Hg4S3Se [P3m1], neutral S-on-Se antisite (site 2 of 2), 48-atom cell, from the pure elements by PET-OMat-S+D3(BJ) (machine-learned potential) => formation energy -0.13 eV
orthorhombic C$_{4}$NiSc$_{3}$ [Immm], W-for-Sc substitution (8-fold site), 1 out of 12 by DFT-HSE06 => density of states within about 0.4 eV of the Fermi level 0.213 states/eV per atom
monoclinic Au$_{2}$PdSn$_{2}$ (001) surface [C2/c], film thickness 13.1 Å by PET-OMat-S (machine-learned potential) => surface energy 0.66 J/m2
rhombohedral Co$_{2}$FeNi (11$\bar{2}$0) surface [R3m], film thickness 4.9 Å by DFT-HSE06 (remark: doubtful: the run may have ended in a false, metastable or unconverged electronic or spin state) => magnetic moment 2.00 μB/atom
tetragonal ordered Cs$_{0.2}$Rb$_{0.8}$Br (100) surface [I4/mmm], film thickness 9.8 Å by DFT-PBEsol => ionization potential 5.45 eV
tetragonal Hf$_{5}$Te$_{4}$ [I4/m], Sc-for-Hf substitution (13-fold site), 1 out of 15 by DFT-r2SCAN => density of states within about 0.4 eV of the Fermi level 0.584 states/eV per atom
MnNi$_{2}$, (001) thin film, ~11 Å thick ({100} of the parent cubic lattice), outermost Mn replaced by Co by DFT-PBEsol => magnetic moment 1.32 μB/atom
RuBiSb [P21/c], (010) surface, 13.6 Å film by HSE12s => electron affinity 4.43 eV
monoclinic Cd$_{3}$S$_{2}$Se$_{4}$Zn$_{3}$ [Pm], Br-for-S substitution (next to 2 Cd and 2 Zn), 1 out of 4 by DFT-r2SCAN => lattice constant a 7.199 Å, lattice constant b 4.131 Å, lattice constant c 10.24 Å, mean distance from the doped site to its 4 nearest neighbours 2.755 Å, change in volume per atom 3.525 %
rhombohedral Co$_{2}$NiPd$_{2}$ (11$\bar{2}$0) surface [R3m], film thickness 3.9 Å by DFT-r2SCAN => magnetic moment 1.11 μB/atom
tetragonal CaMoO$_{6}$Te [P$\bar{4}$2$_{1}$m] by rev-vdW-DF2 => electron effective mass 1.54 m_e
tetragonal Pt$_{8}$Ta [I4/mmm] by DFT-PBEsol => lowest optical phonon at the zone centre (negative if imaginary) 91.54 cm⁻¹